6H-SiC in P63mc, started as P63mc (form 2) by PBE+D3(BJ) → energy per atom referenced to form 1 in space group P63mc -0.07 meV/atom